Computed values

| compound | space group | system | theory | remark | result |
|---|---|---|---|---|---|
| an O vacancy in amorphous In-Ga oxide (In:Ga = 1:2) | - | mean over sites, Fermi level at the conduction band minimum, against ½O2 | DD-PBE0 | a learned potential made the glass; not checked against measurements; some of its traps are shallow in r2SCAN, and may ionise in a larger cell | formation energy of the defect in the 0 charge state 3.68 eV |
| bare Si(100), with buckled dimers (p(2×2)) | - | N atom (bonded to 2 N) of intact adsorbed benzotriazole, coverage 0.85 per nm² | r2SCAN on r2SCAN+rVV10 geometries | - | ground-state partial charge on N from Bader analysis -0.02 e |
| gaseous Mn(MeCp)(CO) | - | name: carbonyl(methylcyclopentadienyl)manganese | ωB97M-V//ωB97X-D3(BJ) | not checked against measurements; spin-contaminated | EA_vert 0.29 eV; AEA 0.49 eV; vertical electron detachment energy of the anion 0.80 eV |
| GeAsSe | Pnna | P interstitial defect, with the pure elements as reservoirs | r2SCAN+rVV10 with HSE06 band edges | a lower state may be missing; not checked against measurements | formation energy for E_F in the middle of the band gap 1.76 eV; ground-state defect charge for E_F − E_V = E_g/2 -1 e |
| one W atom on a free-standing graphene membrane with a N-substituted one-ring nanopore (6 C atoms missing, 6 rim atoms replaced by N) | - | where it lands | r2SCAN+rVV10 | this method missed its lab check | atom–sheet distance, measured from the sheet's mid-plane 0.00 Å |
| gaseous RhF3 | - | name: rhodium trifluoride | r2SCAN-D4//ωB97X-D3(BJ) | not checked against measurements | VIE 11.15 eV; EA_vert 2.60 eV |
| amorphous SiO2 of ordinary density, built by bond switching | - | one Ne atom, at one cell's bottleneck, in a ring of 8 Si and 8 O atoms, centred 2.15 Å from the nearest atom of the undisturbed glass, closest contact Ne to O 2.43 Å | r2SCAN+rVV10 | this method missed its lab check on average over such films; the glass is a bond-switching model | percolation barrier for permeation through the glass, measured from the free gas 0.38 eV; migration barrier from the lowest-energy site to the highest saddle point on the most favorable path through the glass 0.54 eV; zero-point vibrational energy correction to the permeation barrier height 0.02 eV |
| a free-standing (001) film of 6 cation layers cut from θ (C2/m) Al2O3 | - | indexed on a 11.8 × 2.9 × 5.6 Å cell, 2×1 cell, with 2 NH3 taken up on each face per 34 Å² cell | r2SCAN+rVV10 | not checked against measurements | layer-resolved ECoN averaged over both slab faces, cation layer 1 from the surface 4.9; layer-resolved ECoN averaged over both slab faces, cation layer 2 from the surface 4.9; layer-resolved ECoN averaged over both slab faces, cation layer 3 from the surface 4.9 |
| amorphous InGaZnO4 of low density (5.53 g/cm³) | - | O atom (neighbours Ga at 1.83 Å (which has 3 O), In at 2.18 Å (5 O), In at 2.19 Å (5 O); 2.8 Å from the defect) at an O vacancy holding one H (charge 0; as H on metal; the missing O was bonded to 1 In and 2 Ga; nearest metals Ga at 1.6 Å, In at 2.1 Å, Ga at 2.4 Å, In at 3.5 Å and Zn at 3.5 Å) | LAK on r2SCAN geometries | not checked against measurements; a learned potential made the glass; this form is never the stable one in HSE06 | contact hyperfine parameter for O-17 -88.0 MHz; ¹⁷O HFC tensor principal value of least magnitude -61.0 MHz; ¹⁷O hyperfine principal value (intermediate in magnitude) -62.0 MHz; ¹⁷O hyperfine tensor eigenvalue of greatest magnitude -141 MHz |
| zinc-blende AlAs | F-43m | vacancy of As next to interstitial H, in its lowest form at each charge | DD-r2SCAN | not checked against measurements | lowest of the three principal elastic dipole components, charge +2, Fermi level pinned to the VBM (positive = lattice dilation) 2.6 eV; intermediate principal component of the defect elastic dipole in charge state +2, Fermi energy at the valence-band maximum, positive for a defect that expands the host 4.4 eV; highest principal component of the elastic dipole tensor, P_max (charge state +2, Fermi level at the valence band maximum, positive for expansion of the host) 4.4 eV |
| SiH3(NMe2) adsorbed on bare InP(110) | - | coverage 0.68 per nm², intact | r2SCAN+rVV10 | - | net QTAIM charge of the adsorbate 0.01 e; VL shift upon adsorption -0.59 eV |
| gas-phase dissociative ionization e⁻ + LiCp → Li + Cp⁺ + 2 e⁻ | - | - | ωB97M-V//ωB97X-D3(BJ) | not checked against measurements | 0 K thermochemical threshold energy 12.02 eV |
| pair of neutral In and Hg atoms in vacuum | - | lowest electronic state found, head-on collision, by centre-of-mass energy | scalar-relativistic PBE0 | not checked against measurements | apsis of the collision at 1 eV 2.303 Å; apsis of the collision at 3 eV 2.096 Å; apsis of the collision at 10 eV 1.829 Å; apsis of the collision at 30 eV 1.571 Å; apsis of the collision at 100 eV 1.283 Å; apsis of the collision at 300 eV 1.022 Å |
| amorphous phase of In-Ga-Zn-O with 4:2:3 cation stoichiometry | - | O atom (neighbours Zn at 1.99 Å (which has 4 O), In at 2.20 Å (5 O), In at 2.21 Å (6 O), In at 2.28 Å (6 O)), defect-free, quenched sample 4, 1 eV broadening, energy scale calibrated to ZnO's measured peak | r2SCAN with a full core hole | not checked against measurements; a learned potential made the glass | σ_peak (O K-edge absorption, 1st of 4 peaks) 0.89 Mb; peak absorption cross section at the oxygen K edge (2nd peak out of 4) 0.68 Mb; O K-edge XAS peak height (absolute cross section, 3rd of 4 peaks) 1.05 Mb; O K-edge absorption cross section at the 4th of 4 peaks 0.54 Mb |
| wurtzite GaN in which Zn replaces 6.25% of the cations and 2.08% of the N sites are left vacant for charge compensation | - | stress-free, one quasi-random Ga45Zn3N47 cell | r2SCAN meta-GGA | not checked against measurements | k_t^2 1.6 % |
| a-GaZnO (Ga:Zn = 1:2) | - | O vacancy (charge +1; the missing O was bonded to 2 Ga and 2 Zn; nearest metals Ga at 1.7 Å, Zn at 2.4 Å, Zn at 2.7 Å, Ga at 2.9 Å and Zn at 3.3 Å) | LAK on r2SCAN geometries | not checked against measurements; a learned potential made the glass; it may ionize in a larger cell; this form is never the stable one in HSE06 | rms width of the whole ESR spectrum from In, Ga and H hyperfine coupling 153.1 mT; square root of the second central moment of the full EPR spectrum due to In, Ga and H hyperfine interactions without the nucleus contributing most 1.3 mT; spin delocalization (participation ratio, fraction of the ~160-atom cell) 0.026 |
| wurtzite GaN | P63mc | Ru on Ga's site, net spin 1 μB at charge +2 and 0 μB at charge +1 | DD-r2SCAN | - | double donor level (+2/+1) above E_v 0.71 eV; double donor level (+2/+1) below E_c 2.98 eV |
| P42/nmc tetragonal Hf0.5Zr0.5O2, Gd on 6.25% of cation sites, compensating O vacancies on 1.56% of O sites | - | clamped to the polar phase's (001) plane at +3% biaxial strain, in its own lowest orientation, one quasi-random Hf15Zr15Gd2O63 cell | r2SCAN+rVV10 | not checked against measurements; the tetragonal cell is distorted, and is tetragonal only on average | shortest lattice parameter of the pseudocubic cell 5.026 Å; intermediate pseudocubic lattice constant 5.210 Å; longest pseudocubic lattice parameter 5.427 Å |
| bare Ru(0001) | - | Si atom (in C6H14NSi; bonded to N, and to 3 Ru of the surface) of reacted SiH3(NiPr2) (split into C6H14NSi (on Ru) and 3 × H (on Ru)), coverage 0.99 per nm² | RPBE ΔSCF on r2SCAN+rVV10 geometries | its lab check passed, but had no case like this; other products may be lower | Fermi-referenced Si 2p3/2 XPS binding energy calibrated to a single measured peak 99.18 eV |
| Os | P6_3/mmc | W diffusion by exchange with a vacancy, on Os's site, paired with a vacancy of Os | r2SCAN meta-GGA | - | Bader charge on W in the most stable configuration 1.07 e; magnetic moment of W in the lowest-energy state 0.0 μB; defect-induced volume change upon relaxation, lowest-energy state -2.4 Å3; shortest W–Os interatomic distance in the most stable configuration 2.67 Å |
| freestanding ZrO2 membrane with (-111) faces and 5 cation layers, derived from the monoclinic P21/c polymorph | - | with 4 H2O taken up on each face per 44 Å² cell | one-shot HSE06 on r2SCAN+rVV10 orbitals and geometries | not checked against measurements; some molecules are loosely bound and turn easily; sensitive to the arrangement of H; the k-mesh can miss a band edge | electron affinity measured from the bulk E_C to the mean of the two surface vacuum levels 0.98 eV |
| β-Si3N4(0001) surface with 6.0 NH2/nm² and 6.0 NH/nm² | - | reaction N-H* + SiH3(NMe2) → N-SiH3* + HNMe2 (first ligand exchange), 1.50 nm² cell | r2SCAN+rVV10 | this method missed its lab check on barriers | activation energy from the adsorbed state 1.13 eV; saddle-point energy relative to the reactant asymptote 0.74 eV; reverse barrier height measured from the adsorbed product state 1.35 eV; largest energy rise from any state to any later state along the reaction coordinate, including product desorption 1.13 eV |
| ScAu2 | I4/mmm | - | RPBE + Boltzmann transport with electron-phonon scattering | the same calculation in r2SCAN missed its lab check on Hall coefficients for a constant mean free path | low-field ordinary Hall constant at 295 K for a field applied along the a direction (positive if hole-like) -1.78 ×10⁻¹⁰ m³/C; R_H (ordinary, B → 0, B ∥ c, T = 295 K, negative if electron-like) 2.85 ×10⁻¹⁰ m³/C; orientationally averaged weak-field ordinary Hall coefficient at 295 K -0.240 ×10⁻¹⁰ m³/C |
| gaseous InF2(C2H5) | - | - | ωB97M-V//r2SCAN+rVV10 | only r2SCAN+rVV10 has a lab check's verdict | dimerization energy per dimer, negative if bound -2.18 eV |